Calculated properties

Rb2Ag2SeTe (space group P-6m2), -2% biaxial strain in the (10-10) plane; LDA; E(ε) − E(0) 4.082 meV atom⁻¹; average in-plane stress (tensile positive) -1.181 GPa
NaCuHgSnSe4 (space group I-4), +1.2% biaxial strain in the (110) plane; r2SCAN; E(ε) − E(0) 1.896 meV atom⁻¹; average in-plane stress (tensile positive) 0.919 GPa
α′-Ag₃In (space group Pm3̄m, cubic), +1% uniaxial strain along [111], other dimensions held; AM05 (remark: doubtful: the k-mesh, or the interpolation on it, may be too coarse); E(ε) − E(0) 0.592 meV atom⁻¹; σ (uniaxial, tension positive) 1.201 GPa
cadmium sulphide (space group R3m, rhombohedral), +2.25% biaxial strain in the (0001) plane, other dimensions held; LDA; E(ε) − E(0) 11.22 meV atom⁻¹; average in-plane stress (tensile positive) 3.171 GPa
MgZnSe2 (space group P3m1), -2% uniaxial strain along [0001]; WC; E(ε) − E(0) 2.068 meV atom⁻¹; σ (uniaxial, tension positive) -1.330 GPa
Sr₃CaBr₈ (space group I4/mmm, tetragonal), +1.5% uniaxial strain along [001]; PBEsol; E(ε) − E(0) 1.320 meV atom⁻¹; σ (uniaxial, tension positive) 0.884 GPa
SC16 GaAs (space group Pa-3), +2.25% biaxial strain in the (111) plane, other dimensions held; HISS; E(ε) − E(0) 12.00 meV atom⁻¹; average in-plane stress (tensile positive) 3.879 GPa
hexagonal boron nitride, +1% uniaxial strain along [11-20]; r²SCAN+rVV10; E(ε) − E(0) 2.303 meV atom⁻¹; σ (uniaxial, tension positive) 8.710 GPa
KBe₂BO₃F₂ (space group R32, rhombohedral), -1.5% biaxial strain in the (10-10) plane; r2SCAN; E(ε) − E(0) 2.277 meV atom⁻¹; average in-plane stress (tensile positive) -2.131 GPa
zincblende gallium antimonide, +2% biaxial strain in the (001) plane; PET-OMat-S (machine-learned potential); E(ε) − E(0) 5.348 meV atom⁻¹; average in-plane stress (tensile positive) 1.357 GPa
beta-Al2TiO5 (space group Cmcm), +1.5% biaxial strain in the (100) plane; PBEsol; E(ε) − E(0) 3.795 meV atom⁻¹; average in-plane stress (tensile positive) 3.859 GPa
Ba₃SrO₄ (space group Pm3̄m, cubic), +1.5% shear strain between [110] and [001]; r²SCAN+SOC; E(ε) − E(0) 0.544 meV atom⁻¹; shear stress τ 0.571 GPa
CdZnHg₂STe₃ (space group Amm2, orthorhombic), -1.6% biaxial strain in the (001) plane; PET-OMat-S (machine-learned potential); E(ε) − E(0) 2.179 meV atom⁻¹; average in-plane stress (tensile positive) -0.690 GPa
TaNbO₂Br₄I₂ (space group Cm, monoclinic), +0.8% uniaxial strain along [001]; r²SCAN+D3(BJ); E(ε) − E(0) 0.096 meV atom⁻¹; σ (uniaxial, tension positive) 0.133 GPa
Li2MgBr4 (space group Cmmm), +1.5% shear strain between [100] and [001]; rVV10; E(ε) − E(0) 0.177 meV atom⁻¹; shear stress τ 0.161 GPa
GaAl₂N₃ (space group I4/mmm, tetragonal), -1.6% biaxial strain in the (001) plane; r2SCAN; E(ε) − E(0) 6.923 meV atom⁻¹; average in-plane stress (tensile positive) -8.172 GPa